Calculated properties

Crystal; Space group; System; Method; Remark; Result
ordered SrSe₀.₂₅S₀.₇₅; No. 12; Srᵢ; r²SCAN+rVV10 with HSE06 band edges; further charges may be stable; "charge-state transition level (2+/+) referenced to the VBM 3.15 eV; charge-state transition level (2+/+) under the CBM 0.12 eV"
SrZr(PO4)2; P-1; O vacancy, site 2i at 0.31 0.9 0.58; DD-RSH-CAM; further charges may be stable; "charge-state transition level (2+/0) referenced to the VBM 4.83 eV; charge-state transition level (2+/0) under the CBM 3.59 eV"
alpha-Si3N4; P31c; interstitial As; r²SCAN with HSE06 band edges; further charges may be stable; "charge-state transition level (3+/2+) referenced to the VBM 0.81 eV; charge-state transition level (3+/2+) under the CBM 5.32 eV; charge-state transition level (2+/+) referenced to the VBM 2.13 eV; charge-state transition level (2+/+) under the CBM 4.01 eV; charge-state transition level (+/0) referenced to the VBM 2.73 eV; charge-state transition level (+/0) under the CBM 3.40 eV"
β-gallia; -; nearest-neighbor C_{O}–Al_{Ga} pair; HSE; -; "charge-state transition level (0/-) referenced to the VBM 3.76 eV; charge-state transition level (0/-) under the CBM 0.42 eV; charge-state transition level (-/2-) referenced to the VBM 3.92 eV; charge-state transition level (-/2-) under the CBM 0.26 eV"
PrNaTe₂; No. 227; Mg_{Na}; r²SCAN+rVV10 with HSE06 band edges; 4f levels left out; "charge-state transition level (+/0) referenced to the VBM 1.60 eV; charge-state transition level (+/0) under the CBM 0.02 eV"
Al₂Ru₃Si₃; No. 2; V_{Ru}, crystallographic site 2i, (x, y, z) = (0.37, 0.03, 0.23); r²SCAN with HSE06 band edges; -; "charge-state transition level (0/-) referenced to the VBM 0.00 eV; charge-state transition level (0/-) under the CBM 0.60 eV; charge-state transition level (-/2-) referenced to the VBM 0.01 eV; charge-state transition level (-/2-) under the CBM 0.59 eV"
Sr₂BaF₆; No. 139; Hᵢ; DD-RSH-CAM; -; "charge-state transition level (+/-) referenced to the VBM 8.34 eV; charge-state transition level (+/-) under the CBM 4.14 eV"
aluminium tetraoxycarbide (Al₄CO₄); No. 36; V_{Al}, Wyckoff 8b, (x, y, z) = (0.23, 0.34, 0.79); HSE; further charges may be stable; "charge-state transition level (2-/3-) referenced to the VBM 5.18 eV; charge-state transition level (2-/3-) under the CBM 0.00 eV"
rhombohedral YOF; R-3m; Mn on Y's site; DD-RSH-CAM; -; "charge-state transition level (-/2-) referenced to the VBM 7.98 eV; charge-state transition level (-/2-) under the CBM 0.55 eV"
DyNbO4; I41/a; Dy on Nb's site; r²SCAN with HSE06 band edges; 4f levels left out; "charge-state transition level (-/2-) referenced to the VBM 1.30 eV; charge-state transition level (-/2-) under the CBM 4.16 eV"
ZnSrAsF; No. 129; Li_{Sr}; r²SCAN with HSE06 band edges; -; "charge-state transition level (0/-) referenced to the VBM 0.04 eV; charge-state transition level (0/-) under the CBM 1.46 eV"
RhSbSe; P213; I on Se's site; HSE; further charges may be stable; "charge-state transition level (+/0) referenced to the VBM 1.14 eV; charge-state transition level (+/0) under the CBM 0.05 eV"
cubic indium sesquioxide; -; nearest-neighbor Si_{In}–C_{O} pair; HSE; "the host may rearrange around C_O–Si_In(+7); C_O–Si_In(+7) may not be converged; C_O–Si_In(+5) has rearranged away from the named sites; C_O–Si_In(+5) may not be converged"; "charge-state transition level (7+/5+) referenced to the VBM 0.88 eV; charge-state transition level (7+/5+) under the CBM 1.72 eV"
K3MnCrO8; R3m; Mn on Cr's site; HSE; further charges may be stable; "charge-state transition level (+/0) referenced to the VBM 1.14 eV; charge-state transition level (+/0) under the CBM 0.91 eV"
tribarium diarsenate (Ba₃(AsO₄)₂); No. 166; V_{Ba}, Wyckoff site 6c, atomic coordinates 0, 0, 0.21; r²SCAN with HSE06 band edges; -; "charge-state transition level (-/2-) referenced to the VBM 1.68 eV; charge-state transition level (-/2-) under the CBM 4.60 eV"
Sr₂BaO₃; No. 164; Srᵢ; r²SCAN with HSE06 band edges; further charges may be stable; "charge-state transition level (2+/+) referenced to the VBM 4.11 eV; charge-state transition level (2+/+) under the CBM 0.05 eV; charge-state transition level (+/0) referenced to the VBM 4.14 eV; charge-state transition level (+/0) under the CBM 0.01 eV"